Simulation summary

We ran PBE0-D3(BJ)//ωB97X-D3(BJ) on the product complex of the gas-phase ligand exchange MoO2Br2 + Al(N(CH3)2)3 → MoO2(N(CH3)2)Br + Al(N(CH3)2)2Br (2S+1 = 1) (remark: not checked against measurements) and found that its relative enthalpy at 298 K (vs. separated reactants) is -230.1 kJ mol⁻¹.
We ran ωB97M-V//ωB97X-D3(BJ) on an intermediate of the gas-phase ligand exchange Ti(CH3CH(CH3)O)4 + AlH3 → TiH(CH3CH(CH3)O)3 + AlH2(CH3CH(CH3)O) (total spin 0, having both the existing and the new bonds) (remark: not checked against measurements) and found that its relative enthalpy at 298 K (vs. separated reactants) is -144.0 kJ mol⁻¹.
When the reactant complex of the gas-phase oxidative addition RhCp + HI → RhHCpI (spin multiplicity 3) is calculated with PW6B95-D3(BJ)//ωB97X-D3(BJ) (remark: not checked against measurements), the relative enthalpy at 298 K (vs. separated reactants) is -76.4 kJ mol⁻¹.
When the MoO₂I₂···N₂H₄ precursor complex on the gas-phase protolysis pathway to MoO₂(NH₂NH)I + HI (2S+1 = 1) is calculated with ωB97M-V//ωB97X-D3(BJ) (remark: not checked against measurements), the relative enthalpy at 298 K (vs. separated reactants) is -73.1 kJ mol⁻¹.